Relaxed structures from a DFT study of these cases:
- a 2-atom Pd cluster on bare β-Si3N4(0001)
- a single Pd adatom on bare β-Si3N4(0001)
- a 3-atom Pd cluster on bare β-Si3N4(0001)
- a 4-atom Pd cluster on bare β-Si3N4(0001)
- a 5-atom Pd cluster on bare β-Si3N4(0001)
- a 6-atom Pd cluster on bare β-Si3N4(0001)

They can include metastable forms and reference structures, such as a clean host or a free molecule. Learned potentials proposed many of the starting structures, and made any amorphous part.

A slab (H18N60PdSi45), relaxed in r2SCAN+rVV10 with the first 60 atoms held:
124
Lattice="13.1581 0 0 -6.5791 11.3953 0 0 0 25.8" pbc="T T F"
H 10.907 0.976 2
H 6.859 1.36 2
H 1.971 1.461 2
H 4.328 4.775 2
H 0.28 5.159 2
H 8.55 5.26 2
H -2.251 8.573 2
H 6.859 8.957 2
H 1.971 9.058 2
H 4.547 1.866 2.36
H -0.658 2.726 2.36
H 9.269 3.005 2.36
H -2.032 5.664 2.36
H 5.922 6.525 2.36
H 2.69 6.803 2.36
H 4.547 9.463 2.36
H -0.657 10.323 2.36
H -3.889 10.601 2.36
N 8.772 0 3.197
Si 10.487 0.212 3.197
Si 7.731 1.379 3.197
Si 1.52 2.207 3.197
N -0.204 2.392 3.197
N 4.609 2.426 3.197
N 8.752 2.779 3.197
N 2.193 3.798 3.197
Si 3.908 4.011 3.197
Si 1.152 5.177 3.197
Si 8.099 6.006 3.197
N -1.97 6.225 3.197
N 6.376 6.19 3.197
N 2.173 6.577 3.197
N -4.386 7.597 3.197
Si -2.672 7.809 3.197
Si 7.731 8.975 3.197
Si 1.52 9.804 3.197
N -0.204 9.989 3.197
N 4.609 10.023 3.197
N -4.406 10.375 3.197
N 4.386 0 4.649
N 10.985 1.02 4.649
N 1.97 1.372 4.649
N 6.782 1.406 4.649
Si 5.059 1.591 4.649
Si -1.152 2.42 4.649
Si 9.251 3.586 4.649
N -2.193 3.798 4.649
N 4.406 4.818 4.649
N 0.203 5.205 4.649
N 8.549 5.171 4.649
Si -1.52 5.39 4.649
Si 5.427 6.218 4.649
Si 2.672 7.384 4.649
N 4.386 7.597 4.649
N -2.173 8.617 4.649
N 1.97 8.969 4.649
N 6.782 9.003 4.649
Si 5.059 9.188 4.649
Si -1.152 10.017 4.649
Si -3.908 11.183 4.649
Si 10.51 0.193 6.078
Si 7.759 1.392 6.058
Si 1.494 2.202 6.078
N -0.233 2.346 6.116
N 4.651 2.416 6.113
N 8.745 2.812 6.115
N 2.182 3.794 6.109
Si 3.907 3.983 6.077
Si 1.164 5.204 6.078
Si 8.077 6.021 6.08
N -1.91 6.209 6.125
N 6.355 6.18 6.099
N 2.145 6.63 6.114
N -4.375 7.606 6.113
Si -2.645 7.778 6.08
Si 7.747 8.999 6.073
Si 1.484 9.804 6.073
N -0.24 9.946 6.121
N 4.67 10.029 6.114
N -4.427 10.422 6.114
N 2.205 11.389 6.111
N 6.821 1.274 7.511
N 4.298 4.864 7.499
N 8.611 5.248 7.528
N 6.808 8.89 7.545
N 10.891 1.051 7.566
N 2.069 1.445 7.551
Si 5.097 1.564 7.607
Si -1.145 2.413 7.649
Si 9.244 3.633 7.617
N 10.964 3.788 7.623
N 0.262 5.117 7.57
Si 5.367 6.232 7.566
Si 2.656 7.422 7.636
N 4.367 7.624 7.561
N -2.263 8.608 7.569
N 2.014 9.053 7.553
Si 5.083 9.185 7.631
Si -3.911 11.191 7.641
N -2.195 11.389 7.609
Si -1.478 5.372 7.659
Si -1.181 9.988 7.653
Si 7.902 1.464 8.792
Si 1.417 2.406 8.786
Si 1.446 5.247 8.796
Si -2.747 7.531 8.802
Si 7.956 8.997 8.789
Si 1.326 9.97 8.798
Si 3.865 11.369 8.794
Si 4.085 3.92 8.924
Si 7.913 5.98 8.923
N -0.17 2.416 9.02
N 4.83 2.454 9.02
N 8.595 2.908 9.031
N 6.278 6.182 8.995
N 2.19 6.642 9.045
N 4.635 9.992 9.039
N -4.398 10.362 9.021
N -1.932 6.18 9.057
N -0.251 9.99 9.056
N 8.766 0.03 9.26
N 2.319 3.811 9.264
N 8.735 7.524 9.273
Pd 6.476 4.047 9.472

A slab (H18N60PdSi45), relaxed in PBEsol with the first 60 atoms held:
124
Lattice="13.1581 0 0 -6.5791 11.3953 0 0 0 25.8" pbc="T T F"
H 10.907 0.976 2
H 6.859 1.36 2
H 1.971 1.461 2
H 4.328 4.775 2
H 0.28 5.159 2
H 8.55 5.26 2
H -2.251 8.573 2
H 6.859 8.957 2
H 1.971 9.058 2
H 4.547 1.866 2.36
H -0.658 2.726 2.36
H 9.269 3.005 2.36
H -2.032 5.664 2.36
H 5.922 6.525 2.36
H 2.69 6.803 2.36
H 4.547 9.463 2.36
H -0.657 10.323 2.36
H -3.889 10.601 2.36
N 8.772 0 3.197
Si 10.487 0.212 3.197
Si 7.731 1.379 3.197
Si 1.52 2.207 3.197
N -0.204 2.392 3.197
N 4.609 2.426 3.197
N 8.752 2.779 3.197
N 2.193 3.798 3.197
Si 3.908 4.011 3.197
Si 1.152 5.177 3.197
Si 8.099 6.006 3.197
N -1.97 6.225 3.197
N 6.376 6.19 3.197
N 2.173 6.577 3.197
N -4.386 7.597 3.197
Si -2.672 7.809 3.197
Si 7.731 8.975 3.197
Si 1.52 9.804 3.197
N -0.204 9.989 3.197
N 4.609 10.023 3.197
N -4.406 10.375 3.197
N 4.386 0 4.649
N 10.985 1.02 4.649
N 1.97 1.372 4.649
N 6.782 1.406 4.649
Si 5.059 1.591 4.649
Si -1.152 2.42 4.649
Si 9.251 3.586 4.649
N -2.193 3.798 4.649
N 4.406 4.818 4.649
N 0.203 5.205 4.649
N 8.549 5.171 4.649
Si -1.52 5.39 4.649
Si 5.427 6.218 4.649
Si 2.672 7.384 4.649
N 4.386 7.597 4.649
N -2.173 8.617 4.649
N 1.97 8.969 4.649
N 6.782 9.003 4.649
Si 5.059 9.188 4.649
Si -1.152 10.017 4.649
Si -3.908 11.183 4.649
Si 10.511 0.198 6.086
Si 7.758 1.388 6.066
Si 1.497 2.197 6.087
N -0.232 2.342 6.123
N 4.649 2.418 6.119
N 8.744 2.81 6.122
N 2.178 3.793 6.121
Si 3.904 3.987 6.083
Si 1.16 5.203 6.086
Si 8.082 6.022 6.086
N -1.905 6.211 6.133
N 6.357 6.179 6.105
N 2.141 6.632 6.121
N -4.373 7.609 6.123
Si -2.643 7.782 6.089
Si 7.742 8.997 6.082
Si 1.487 9.8 6.082
N -0.241 9.941 6.128
N 4.673 10.032 6.121
N -4.432 10.423 6.12
N 2.207 11.387 6.122
N 6.814 1.26 7.515
N 4.286 4.874 7.506
N 8.63 5.254 7.532
N 10.886 1.066 7.576
N 2.083 1.441 7.56
Si 5.091 1.568 7.615
Si 9.243 3.629 7.624
N 10.965 3.788 7.638
N 0.258 5.111 7.583
Si 5.375 6.231 7.578
Si 2.654 7.413 7.65
N 4.367 7.623 7.577
N -2.265 8.613 7.582
N 6.798 8.879 7.555
N 2.022 9.053 7.566
Si 5.073 9.191 7.643
N -2.195 11.388 7.623
Si -1.135 2.42 7.661
Si -1.484 5.378 7.673
Si -1.173 9.99 7.666
Si -3.912 11.178 7.653
Si 7.879 1.479 8.814
Si 1.426 2.412 8.795
Si 1.456 5.238 8.806
Si -2.759 7.527 8.812
Si 7.956 8.984 8.799
Si 1.328 9.984 8.809
Si 3.855 11.376 8.803
Si 4.101 3.931 8.942
Si 7.917 5.955 8.942
N -0.167 2.424 9.046
N 4.863 2.462 9.044
N 6.27 6.144 9.026
N -4.392 10.354 9.047
N 8.568 2.939 9.054
N -1.934 6.175 9.087
N 2.193 6.643 9.076
N -0.254 9.997 9.086
N 4.627 9.992 9.065
N 8.759 0.049 9.295
N 2.336 3.808 9.297
N 8.724 7.509 9.307
Pd 6.493 4.023 9.46

A slab (H18N60PdSi45), relaxed in rev-vdW-DF2 with the first 60 atoms held:
124
Lattice="13.1581 0 0 -6.5791 11.3953 0 0 0 25.8" pbc="T T F"
H 10.907 0.976 2
H 6.859 1.36 2
H 1.971 1.461 2
H 4.328 4.775 2
H 0.28 5.159 2
H 8.55 5.26 2
H -2.251 8.573 2
H 6.859 8.957 2
H 1.971 9.058 2
H 4.547 1.866 2.36
H -0.658 2.726 2.36
H 9.269 3.005 2.36
H -2.032 5.664 2.36
H 5.922 6.525 2.36
H 2.69 6.803 2.36
H 4.547 9.463 2.36
H -0.657 10.323 2.36
H -3.889 10.601 2.36
N 8.772 0 3.197
Si 10.487 0.212 3.197
Si 7.731 1.379 3.197
Si 1.52 2.207 3.197
N -0.204 2.392 3.197
N 4.609 2.426 3.197
N 8.752 2.779 3.197
N 2.193 3.798 3.197
Si 3.908 4.011 3.197
Si 1.152 5.177 3.197
Si 8.099 6.006 3.197
N -1.97 6.225 3.197
N 6.376 6.19 3.197
N 2.173 6.577 3.197
N -4.386 7.597 3.197
Si -2.672 7.809 3.197
Si 7.731 8.975 3.197
Si 1.52 9.804 3.197
N -0.204 9.989 3.197
N 4.609 10.023 3.197
N -4.406 10.375 3.197
N 4.386 0 4.649
N 10.985 1.02 4.649
N 1.97 1.372 4.649
N 6.782 1.406 4.649
Si 5.059 1.591 4.649
Si -1.152 2.42 4.649
Si 9.251 3.586 4.649
N -2.193 3.798 4.649
N 4.406 4.818 4.649
N 0.203 5.205 4.649
N 8.549 5.171 4.649
Si -1.52 5.39 4.649
Si 5.427 6.218 4.649
Si 2.672 7.384 4.649
N 4.386 7.597 4.649
N -2.173 8.617 4.649
N 1.97 8.969 4.649
N 6.782 9.003 4.649
Si 5.059 9.188 4.649
Si -1.152 10.017 4.649
Si -3.908 11.183 4.649
Si 10.511 0.197 6.092
Si 7.755 1.391 6.073
Si 1.496 2.199 6.092
N -0.234 2.343 6.13
N 4.653 2.417 6.125
N 8.743 2.814 6.127
N 2.182 3.795 6.122
Si 3.909 3.988 6.091
Si 1.16 5.204 6.092
Si 8.08 6.017 6.094
N -1.908 6.208 6.138
N 6.354 6.177 6.111
N 2.144 6.632 6.127
N -4.374 7.606 6.124
Si -2.643 7.781 6.095
Si 7.743 8.998 6.087
Si 1.485 9.8 6.087
N -0.242 9.943 6.133
N 4.673 10.03 6.127
N -4.43 10.424 6.127
N 2.205 11.389 6.123
N 6.818 1.271 7.533
N 4.295 4.864 7.525
N 10.888 1.054 7.589
N 2.072 1.445 7.573
Si 5.093 1.569 7.628
Si 9.241 3.63 7.636
N 10.965 3.789 7.642
N 0.26 5.115 7.592
N 8.614 5.251 7.552
Si 5.374 6.229 7.588
N 4.367 7.623 7.58
N -2.263 8.609 7.592
N 6.806 8.886 7.567
N 2.015 9.053 7.576
N -2.196 11.388 7.628
Si -1.141 2.413 7.671
Si -1.481 5.378 7.681
Si 2.653 7.417 7.658
Si 5.08 9.189 7.652
Si -1.175 9.988 7.675
Si -3.915 11.186 7.663
Si 7.884 1.468 8.841
Si 1.419 2.395 8.832
Si 1.434 5.247 8.842
Si -2.742 7.541 8.847
Si 7.943 8.998 8.835
Si 1.331 9.96 8.845
Si 3.872 11.379 8.84
Si 4.09 3.93 8.971
Si 7.92 5.964 8.972
N 6.273 6.174 9.039
N -0.179 2.418 9.064
N 4.83 2.448 9.063
N 8.6 2.916 9.073
N -1.933 6.172 9.101
N 2.196 6.646 9.089
N -0.257 10 9.1
N 4.633 9.983 9.081
N -4.393 10.367 9.065
N 8.765 0.033 9.31
N 2.318 3.81 9.314
N 8.732 7.523 9.322
Pd 6.483 4.033 9.525

A slab (H18N60Pd2Si45), relaxed in r2SCAN+rVV10 with the first 60 atoms held:
125
Lattice="13.1581 0 0 -6.5791 11.3953 0 0 0 25.8" pbc="T T F"
H 10.907 0.976 2
H 6.859 1.36 2
H 1.971 1.461 2
H 4.328 4.775 2
H 0.28 5.159 2
H 8.55 5.26 2
H -2.251 8.573 2
H 6.859 8.957 2
H 1.971 9.058 2
H 4.547 1.866 2.36
H -0.658 2.726 2.36
H 9.269 3.005 2.36
H -2.032 5.664 2.36
H 5.922 6.525 2.36
H 2.69 6.803 2.36
H 4.547 9.463 2.36
H -0.657 10.323 2.36
H -3.889 10.601 2.36
N 8.772 0 3.197
Si 10.487 0.212 3.197
Si 7.731 1.379 3.197
Si 1.52 2.207 3.197
N -0.204 2.392 3.197
N 4.609 2.426 3.197
N 8.752 2.779 3.197
N 2.193 3.798 3.197
Si 3.908 4.011 3.197
Si 1.152 5.177 3.197
Si 8.099 6.006 3.197
N -1.97 6.225 3.197
N 6.376 6.19 3.197
N 2.173 6.577 3.197
N -4.386 7.597 3.197
Si -2.672 7.809 3.197
Si 7.731 8.975 3.197
Si 1.52 9.804 3.197
N -0.204 9.989 3.197
N 4.609 10.023 3.197
N -4.406 10.375 3.197
N 4.386 0 4.649
N 10.985 1.02 4.649
N 1.97 1.372 4.649
N 6.782 1.406 4.649
Si 5.059 1.591 4.649
Si -1.152 2.42 4.649
Si 9.251 3.586 4.649
N -2.193 3.798 4.649
N 4.406 4.818 4.649
N 0.203 5.205 4.649
N 8.549 5.171 4.649
Si -1.52 5.39 4.649
Si 5.427 6.218 4.649
Si 2.672 7.384 4.649
N 4.386 7.597 4.649
N -2.173 8.617 4.649
N 1.97 8.969 4.649
N 6.782 9.003 4.649
Si 5.059 9.188 4.649
Si -1.152 10.017 4.649
Si -3.908 11.183 4.649
Si 10.499 0.191 6.074
Si 7.752 1.39 6.086
Si 1.497 2.203 6.075
N -0.223 2.337 6.108
N 4.624 2.413 6.102
N 8.765 2.793 6.098
N 2.178 3.799 6.111
Si 3.903 3.985 6.072
Si 1.171 5.217 6.077
Si 8.065 6.016 6.078
N -1.909 6.222 6.118
N 6.344 6.171 6.115
N 2.156 6.639 6.126
N -4.387 7.605 6.111
Si -2.659 7.78 6.074
Si 7.732 8.998 6.079
Si 1.484 9.797 6.081
N -0.24 9.944 6.121
N 4.656 10.022 6.113
N -4.439 10.419 6.112
N 2.193 11.385 6.116
N 10.874 1.075 7.54
N 6.808 1.375 7.528
Si 9.322 3.64 7.527
N 4.295 4.842 7.515
N 8.606 5.21 7.49
N 2.054 1.44 7.555
Si 5.077 1.539 7.573
Si -1.145 2.404 7.627
N -2.138 3.809 7.555
N 0.265 5.152 7.567
Si -1.466 5.389 7.638
Si 5.398 6.194 7.622
N 4.391 7.603 7.626
N -2.263 8.59 7.567
N 6.787 8.896 7.557
N 2.003 9.062 7.575
Si 5.056 9.198 7.647
Si -1.186 9.974 7.647
Si -3.919 11.184 7.636
N -2.204 11.368 7.574
Si 2.667 7.436 7.662
Si 10.346 0.04 8.779
Si 1.379 2.389 8.787
Si 1.428 5.263 8.801
Si -2.769 7.526 8.795
Si 7.957 8.989 8.778
Si 1.31 10.043 8.796
Si 3.986 3.865 8.879
Si 7.681 1.631 8.998
N -0.205 2.408 9.025
N 4.67 2.376 9.001
N 8.867 2.838 8.987
N 6.326 5.926 9.025
Si 7.985 5.878 8.969
N 4.548 10.052 9.008
N -4.397 10.354 9.018
N -1.969 6.156 9.059
N 2.2 6.636 9.067
N -0.269 9.984 9.05
N 8.683 0.122 9.271
N 2.261 3.807 9.273
N 8.718 7.512 9.254
Pd 6.342 3.644 9.614
Pd 8.806 4.298 10.393

A slab (H18N60Pd2Si45), relaxed in r2SCAN+rVV10 with the first 60 atoms held:
125
Lattice="13.1581 0 0 -6.5791 11.3953 0 0 0 25.8" pbc="T T F"
H 10.907 0.976 2
H 6.859 1.36 2
H 1.971 1.461 2
H 4.328 4.775 2
H 0.28 5.159 2
H 8.55 5.26 2
H -2.251 8.573 2
H 6.859 8.957 2
H 1.971 9.058 2
H 4.547 1.866 2.36
H -0.658 2.726 2.36
H 9.269 3.005 2.36
H -2.032 5.664 2.36
H 5.922 6.525 2.36
H 2.69 6.803 2.36
H 4.547 9.463 2.36
H -0.657 10.323 2.36
H -3.889 10.601 2.36
N 8.772 0 3.197
Si 10.487 0.212 3.197
Si 7.731 1.379 3.197
Si 1.52 2.207 3.197
N -0.204 2.392 3.197
N 4.609 2.426 3.197
N 8.752 2.779 3.197
N 2.193 3.798 3.197
Si 3.908 4.011 3.197
Si 1.152 5.177 3.197
Si 8.099 6.006 3.197
N -1.97 6.225 3.197
N 6.376 6.19 3.197
N 2.173 6.577 3.197
N -4.386 7.597 3.197
Si -2.672 7.809 3.197
Si 7.731 8.975 3.197
Si 1.52 9.804 3.197
N -0.204 9.989 3.197
N 4.609 10.023 3.197
N -4.406 10.375 3.197
N 4.386 0 4.649
N 10.985 1.02 4.649
N 1.97 1.372 4.649
N 6.782 1.406 4.649
Si 5.059 1.591 4.649
Si -1.152 2.42 4.649
Si 9.251 3.586 4.649
N -2.193 3.798 4.649
N 4.406 4.818 4.649
N 0.203 5.205 4.649
N 8.549 5.171 4.649
Si -1.52 5.39 4.649
Si 5.427 6.218 4.649
Si 2.672 7.384 4.649
N 4.386 7.597 4.649
N -2.173 8.617 4.649
N 1.97 8.969 4.649
N 6.782 9.003 4.649
Si 5.059 9.188 4.649
Si -1.152 10.017 4.649
Si -3.908 11.183 4.649
Si 10.496 0.179 6.079
Si 7.749 1.404 6.074
Si 1.499 2.22 6.087
N -0.223 2.397 6.099
N 4.667 2.416 6.121
N 8.724 2.833 6.118
N 2.202 3.804 6.121
Si 3.932 3.983 6.082
Si 1.164 5.199 6.075
Si 8.054 6.003 6.077
N 6.33 6.145 6.127
N -1.913 6.234 6.11
N 2.152 6.619 6.114
N -4.38 7.584 6.114
Si -2.656 7.792 6.075
Si 7.755 8.985 6.072
Si 1.499 9.795 6.08
N -0.226 9.939 6.113
N 4.642 10.006 6.116
N -4.401 10.396 6.102
N 2.187 11.391 6.116
N 10.918 1.051 7.492
N 1.983 1.41 7.53
Si -1.234 2.454 7.528
N 0.212 5.082 7.541
N 6.818 8.894 7.516
N 4.414 0.004 7.576
N 6.85 1.342 7.567
Si 5.113 1.584 7.649
Si 9.222 3.633 7.64
N 10.928 3.841 7.558
N 4.307 4.801 7.576
N 8.565 5.252 7.568
Si -1.509 5.405 7.629
Si 2.663 7.377 7.649
N 4.378 7.599 7.63
N -2.274 8.654 7.556
N 2.057 9.027 7.559
Si 5.097 9.176 7.623
Si -1.147 10.006 7.637
Si -3.873 11.223 7.576
Si 5.385 6.189 7.664
Si 8.023 1.438 8.797
Si 3.808 3.711 8.799
Si 1.371 5.142 8.782
Si 7.885 6.2 8.804
Si -2.759 7.597 8.789
Si 1.394 9.994 8.781
Si 7.816 9.114 8.885
Si 10.653 0.179 8.971
Si 1.328 2.039 9.002
N -0.311 2.462 8.987
N -1.983 6.215 9.027
N 2.18 6.51 9.011
N -0.191 10.009 9.021
N 4.86 10.112 9.027
N -4.392 10.451 9.002
N 4.648 2.372 9.053
N 8.812 2.815 9.061
N 6.309 6.186 9.07
N 2.133 3.662 9.273
N 8.73 7.65 9.275
N 2.292 11.392 9.256
Pd -6.329 11.264 9.619
Pd 11.615 1.681 10.393

A slab (H18N60Pd2Si45), relaxed in r2SCAN+rVV10 with the first 60 atoms held:
125
Lattice="13.1581 0 0 -6.5791 11.3953 0 0 0 25.8" pbc="T T F"
H 10.907 0.976 2
H 6.859 1.36 2
H 1.971 1.461 2
H 4.328 4.775 2
H 0.28 5.159 2
H 8.55 5.26 2
H -2.251 8.573 2
H 6.859 8.957 2
H 1.971 9.058 2
H 4.547 1.866 2.36
H -0.658 2.726 2.36
H 9.269 3.005 2.36
H -2.032 5.664 2.36
H 5.922 6.525 2.36
H 2.69 6.803 2.36
H 4.547 9.463 2.36
H -0.657 10.323 2.36
H -3.889 10.601 2.36
N 8.772 0 3.197
Si 10.487 0.212 3.197
Si 7.731 1.379 3.197
Si 1.52 2.207 3.197
N -0.204 2.392 3.197
N 4.609 2.426 3.197
N 8.752 2.779 3.197
N 2.193 3.798 3.197
Si 3.908 4.011 3.197
Si 1.152 5.177 3.197
Si 8.099 6.006 3.197
N -1.97 6.225 3.197
N 6.376 6.19 3.197
N 2.173 6.577 3.197
N -4.386 7.597 3.197
Si -2.672 7.809 3.197
Si 7.731 8.975 3.197
Si 1.52 9.804 3.197
N -0.204 9.989 3.197
N 4.609 10.023 3.197
N -4.406 10.375 3.197
N 4.386 0 4.649
N 10.985 1.02 4.649
N 1.97 1.372 4.649
N 6.782 1.406 4.649
Si 5.059 1.591 4.649
Si -1.152 2.42 4.649
Si 9.251 3.586 4.649
N -2.193 3.798 4.649
N 4.406 4.818 4.649
N 0.203 5.205 4.649
N 8.549 5.171 4.649
Si -1.52 5.39 4.649
Si 5.427 6.218 4.649
Si 2.672 7.384 4.649
N 4.386 7.597 4.649
N -2.173 8.617 4.649
N 1.97 8.969 4.649
N 6.782 9.003 4.649
Si 5.059 9.188 4.649
Si -1.152 10.017 4.649
Si -3.908 11.183 4.649
Si 10.501 0.195 6.075
Si 7.755 1.388 6.072
Si 1.499 2.199 6.08
N -0.226 2.342 6.112
N 4.642 2.409 6.116
N 8.757 2.799 6.102
N 2.187 3.794 6.116
Si 3.917 3.977 6.079
Si 1.171 5.203 6.074
Si 8.078 6.019 6.086
N -1.912 6.215 6.121
N 6.356 6.195 6.099
N 2.146 6.631 6.119
N -4.377 7.603 6.12
Si -2.647 7.782 6.081
Si 7.743 8.997 6.075
Si 1.475 9.801 6.077
N -0.249 9.944 6.127
N 4.666 10.033 6.109
N -4.427 10.418 6.114
N 2.199 11.382 6.115
N 6.818 1.296 7.516
N 4.339 4.849 7.491
N 8.563 5.21 7.53
Si 5.345 6.252 7.529
N 6.791 8.882 7.541
N 4.378 0.002 7.629
N 10.884 1.057 7.556
N 2.057 1.431 7.558
Si 5.097 1.579 7.623
Si -1.147 2.409 7.637
Si 9.285 3.627 7.576
N -2.165 3.802 7.576
N 0.271 5.139 7.567
Si -1.466 5.382 7.649
Si 2.645 7.431 7.64
N 4.35 7.639 7.558
N -2.273 8.601 7.575
N 1.987 9.051 7.568
Si 5.07 9.203 7.628
Si -3.916 11.175 7.649
Si -1.194 9.987 7.664
Si 10.399 0 8.788
Si 1.394 2.397 8.78
Si 1.444 5.237 8.797
Si -2.771 7.51 8.799
Si 7.951 8.942 8.781
Si 1.306 9.999 8.803
Si 7.814 1.518 8.885
N -0.191 2.412 9.021
N 4.86 2.516 9.026
N 8.763 2.856 9.002
Si 4.074 3.979 8.972
Si 7.907 5.839 9.001
N 6.269 6.262 8.987
N 4.596 10.013 9.027
N -4.399 10.31 9.011
N -1.93 6.171 9.053
N 2.235 6.612 9.061
N -0.27 9.984 9.069
N 8.73 0.054 9.274
N 2.292 3.796 9.255
N 8.713 7.461 9.271
Pd 6.824 3.665 9.617
Pd 5.029 5.486 10.392

A slab (H18N60Pd2Si45), relaxed in PBEsol with the first 60 atoms held:
125
Lattice="13.1581 0 0 -6.5791 11.3953 0 0 0 25.8" pbc="T T F"
H 10.907 0.976 2
H 6.859 1.36 2
H 1.971 1.461 2
H 4.328 4.775 2
H 0.28 5.159 2
H 8.55 5.26 2
H -2.251 8.573 2
H 6.859 8.957 2
H 1.971 9.058 2
H 4.547 1.866 2.36
H -0.658 2.726 2.36
H 9.269 3.005 2.36
H -2.032 5.664 2.36
H 5.922 6.525 2.36
H 2.69 6.803 2.36
H 4.547 9.463 2.36
H -0.657 10.323 2.36
H -3.889 10.601 2.36
N 8.772 0 3.197
Si 10.487 0.212 3.197
Si 7.731 1.379 3.197
Si 1.52 2.207 3.197
N -0.204 2.392 3.197
N 4.609 2.426 3.197
N 8.752 2.779 3.197
N 2.193 3.798 3.197
Si 3.908 4.011 3.197
Si 1.152 5.177 3.197
Si 8.099 6.006 3.197
N -1.97 6.225 3.197
N 6.376 6.19 3.197
N 2.173 6.577 3.197
N -4.386 7.597 3.197
Si -2.672 7.809 3.197
Si 7.731 8.975 3.197
Si 1.52 9.804 3.197
N -0.204 9.989 3.197
N 4.609 10.023 3.197
N -4.406 10.375 3.197
N 4.386 0 4.649
N 10.985 1.02 4.649
N 1.97 1.372 4.649
N 6.782 1.406 4.649
Si 5.059 1.591 4.649
Si -1.152 2.42 4.649
Si 9.251 3.586 4.649
N -2.193 3.798 4.649
N 4.406 4.818 4.649
N 0.203 5.205 4.649
N 8.549 5.171 4.649
Si -1.52 5.39 4.649
Si 5.427 6.218 4.649
Si 2.672 7.384 4.649
N 4.386 7.597 4.649
N -2.173 8.617 4.649
N 1.97 8.969 4.649
N 6.782 9.003 4.649
Si 5.059 9.188 4.649
Si -1.152 10.017 4.649
Si -3.908 11.183 4.649
Si 10.502 0.201 6.083
Si 7.754 1.383 6.078
Si 1.503 2.194 6.089
N -0.224 2.34 6.119
N 4.642 2.41 6.123
N 8.756 2.797 6.108
N 2.187 3.793 6.13
Si 3.917 3.982 6.086
Si 1.166 5.201 6.083
Si 8.082 6.017 6.094
N -1.909 6.216 6.129
N 6.358 6.197 6.104
N 2.142 6.632 6.125
N -4.375 7.604 6.134
Si -2.645 7.787 6.09
Si 7.738 8.995 6.083
Si 1.477 9.796 6.086
N -0.25 9.941 6.134
N 4.669 10.037 6.114
N -4.429 10.417 6.12
N 2.201 11.378 6.126
N 6.813 1.278 7.52
N 4.338 4.857 7.501
N 8.567 5.208 7.54
Si 5.35 6.262 7.538
N 6.781 8.871 7.549
N 4.378 0.003 7.645
N 10.879 1.071 7.566
N 2.069 1.424 7.567
Si 5.095 1.582 7.632
Si -1.138 2.416 7.648
Si 9.281 3.618 7.587
N -2.166 3.803 7.589
N 0.268 5.135 7.581
N 4.345 7.644 7.562
N -2.273 8.607 7.588
N 1.988 9.047 7.582
Si 5.059 9.212 7.638
Si -1.472 5.389 7.663
Si 2.64 7.422 7.652
Si -1.185 9.99 7.678
Si -3.916 11.159 7.66
Si 10.388 0.005 8.797
Si 1.403 2.399 8.789
Si 1.456 5.223 8.807
Si -2.782 7.506 8.809
Si 7.949 8.924 8.791
Si 1.306 10.01 8.815
Si 7.794 1.521 8.905
N -0.189 2.422 9.046
N 8.745 2.873 9.031
Si 4.091 3.99 8.991
Si 7.905 5.815 9.024
N 6.265 6.281 9.014
N -4.396 10.298 9.035
N 4.899 2.525 9.053
N -1.932 6.166 9.082
N 2.249 6.605 9.089
N -0.275 9.99 9.102
N 4.588 10.013 9.05
N 8.724 0.065 9.309
N 2.312 3.787 9.286
N 8.705 7.445 9.305
Pd 6.812 3.639 9.625
Pd 5.075 5.477 10.404
